## Cd5OSe4 (I-4m2), on the lattice of Cd5OS4
SevenNet-l3i5 (machine-learned potential) results
remark: without LO-TO splitting
highest zone-center phonon frequency: 384 cm⁻¹

## Zn4MgSe2Te3 (R3m)
HSE06 results
remark: without LO-TO splitting
highest zone-center phonon frequency: 279 cm⁻¹

## GaIn5N2P2As2 (P1)
r2SCAN results
density: 5.641 g/cm³
mean distance to the nearest neighbour: 2.265 Å
lattice constant a: 6.756 Å
lattice constant b: 6.761 Å
lattice constant c: 6.901 Å
mean distance from Ga to its nearest neighbour: 2.051 Å

## bismuth orthoniobate (C2/c)
PBEsol results
mean electron effective mass: 1.12 electron masses